Computed values

[HISS] N dangling bond with three Ga back bonds close to the interface of Si₃N₄ on (1-100) GaN, 0.8 Å into the GaN from interface 1, EF at the GaN VBM, vs. H₂ molecules (remark: one site in one model; not checked against measurements): defect formation energy at charge +1, measured from the H-passivated configuration of the site = 1.30 eV, defect formation energy at charge -1, measured from the H-passivated configuration of the site = 4.60 eV